{"compound": "Li₂CrS₂Cl", "space_group": "R-3m", "method": "DFT-r2SCAN", "largest atomic moment [μB]": 2.79, "magnetisation [T]": 0.36, "lead of parallel spins over the best other order [meV per magnetic atom]": 0.0}
{"compound": "NiCoMnF6", "space_group": "P312", "method": "r2SCAN+U", "largest atomic moment [μB]": 4.25, "magnetisation [T]": 0.67, "lead of parallel spins over the best other order [meV per magnetic atom]": -27}
{"compound": "BaMn(CO₃)₂", "space_group": "R-3", "method": "DFT-r2SCAN", "largest atomic moment [μB]": 4.23, "magnetisation [T]": 0.00, "lead of parallel spins over the best other order [meV per magnetic atom]": -13}
{"compound": "ZnMn₂(BO₃)₂", "space_group": "P2₁2₁2", "method": "DFT-r2SCAN", "largest atomic moment [μB]": 4.19, "magnetisation [T]": 0.00, "lead of parallel spins over the best other order [meV per magnetic atom]": -23}
{"compound": "K₄Mn₂SiAs₄", "space_group": "I-42m", "method": "r2SCAN+rVV10", "largest atomic moment [μB]": 4.16, "magnetisation [T]": 0.00, "lead of parallel spins over the best other order [meV per magnetic atom]": -84}
{"compound": "TaCrP", "space_group": "Pnma", "method": "DFT-r2SCAN", "largest atomic moment [μB]": 1.69, "magnetisation [T]": 0.52, "size of the spin polarisation at Fermi level [%]": 2, "lead of parallel spins over the best other order [meV per magnetic atom]": 40}
{"compound": "Tl₃MoCl₅", "space_group": "Cmcm", "method": "r2SCAN+U+rVV10", "largest atomic moment [μB]": 2.84, "magnetisation [T]": 0.00, "lead of parallel spins over the best other order [meV per magnetic atom]": -41}
{"compound": "Ni3I2O12", "space_group": "P-3", "method": "DFT-r2SCAN", "largest atomic moment [μB]": 1.64, "magnetisation [T]": 0.00, "lead of parallel spins over the best other order [meV per magnetic atom]": -4}